orthorhombic nickel monosilicide in Pnma, one excess P atom, having taken the site of one Si, which it pushed off; RPBE (remark: not checked against measurements; a lower pair with a displaced host atom isn't counted); E$_f$ − E$_f$,min for P sites, Ni-rich limit bounded by zero native defect formation energy: 3.26 eV; E$_f$ − E$_f$,min for P sites, Si-rich limit bounded by zero native defect formation energy: 1.42 eV; formation energy relative to the most stable P site, at the midpoint of the chemical potential range: 2.32 eV